Computed values

tetragonal dimanganese antimonide (space group P4/nmm) was studied in r²SCAN, where its net spin moment equals 0.29 μB/atom. Measurements on it find a saturation moment per atom of 0.627 μB (tetragonal).